DFT results

* InGaO2, sheet, two layers, turned 180°, O over a hollow: PBE (remark: doubtful: the smearing may have much effect on the result) conduction band minimum below the vacuum level 7.11 eV
* ordered InSe0.5S0.5, sheet, untwisted bilayer, Se facing a hollow of the other layer: HSE06@PBE (remark: doubtful) ionization potential 6.48 eV
* CoNiGeSi (#6), 1/1 superlattice: PET-OMat-S (machine-learned potential) Hill shear modulus 64.32 GPa, Young's modulus E in the Hill approximation 170.1 GPa, ω_max(Γ) of the simulation cell 390.4 cm^-1
* YCl (yttrium monochloride), sheet, parallel bilayer, Cl-on-Cl stacking: PBE+D3(BJ) lattice parameter along the a axis 3.672 Å, nearest-neighbor distance averaged over all atoms 2.760 Å, out-of-plane distance between the outermost atoms 16.23 Å, centre-to-centre interlayer spacing 9.870 Å
* RuIr (#129), 2/2 superlattice: PBE out-of-plane (c-axis) ρλ product 5.004 10⁻¹⁶ Ω m²
* Ag2O (Fm-3m): PBEsol mass per unit volume 8.492 g/cm³, nearest-neighbor distance averaged over all atoms 2.451 Å, lattice parameter along the a axis 5.659 Å, Ag–neighbour distance averaged over the 4 closest atoms 2.451 Å [expt.: Ag2O (Pn-3m): density = 7143 kg/m³ (290 K)]
* La4Sb2F4BrCl (#25), 1/1 superlattice: LDA (remark: doubtful: it includes the strain energy of another functional's geometry) ΔH_f -2.80 eV atom⁻¹
* NbMoSe2S2 (P-6m2), 2 + 2 superlattice: PBE+D3(BJ) mass per unit volume 5.959 g/cm³, nearest-neighbor distance averaged over all atoms 2.496 Å, lattice parameter along the a axis 3.290 Å, length of lattice vector c 12.21 Å, S–neighbour distance averaged over the 3 closest atoms 2.463 Å, Se–neighbour distance averaged over the 3 closest atoms 2.528 Å
* Ga3AlN2SbP (#8), 1/1 superlattice: PBEsol mass per unit volume 5.016 g/cm³, nearest-neighbor distance averaged over all atoms 2.066 Å, lattice parameter along the a axis 13.18 Å, cell parameter along the b axis 3.405 Å, length of lattice vector c 6.393 Å, conventional unit cell angle β 105.9 deg
* NbS2 (niobium disulphide), sheet, two stacked monolayers, same orientation, sulfur above deeper-lying sulfur: PBE+D3(BJ) mean density of states in a window of roughly ±0.2 eV centred on E_F 0.578 states/eV per atom, adhesion energy between the two layers 0.567 J/m2
* AsSbSe2Te, sheet, parallel bilayer, Se-on-Se stacking: PBE+D3(BJ) lattice parameter along the a axis 3.954 Å, nearest-neighbor distance averaged over all atoms 2.771 Å, out-of-plane distance between the outermost atoms 17.40 Å, centre-to-centre interlayer spacing 10.43 Å
* YAgSn (#186): vdW-DF-cx mean density of states in a window of roughly ±0.4 eV centred on E_F 0.209 states/eV per atom
* Al4SbAsBi2 (P-4m2), 1 + 1 superlattice: MACE-MPA-0 (machine-learned potential) elastic tensor component C44 26.11 GPa, Hill-averaged Poisson ratio 0.324, longitudinal wave speed c_L in a polycrystal 3.915 km/s, transverse wave speed c_T in a polycrystalline solid 1.996 km/s, θ_D^el 215.0 K
* MoTe2, sheet, two layers, turned 180°, Te over a hollow: HSE06 computed smallest direct gap 1.606 eV
* ordered In0.5Al0.5N (#8): PBEsol mean atomic volume 12.8 Å3/atom
* Cs2CdPbCl6 (#225): PBE0@PBE computed E_g 4.08 eV